compound & system & theory & remark & reaction energy (each species adsorbed separately) [eV] \\
\hline
the reaction hfac* → CF3C(O)CC(CF3)O* + H* on Ir(100) & hfac: hexafluoroacetylacetonate & optB88-vdW//rev-vdW-DF2 & not checked against measurements & -0.08 \\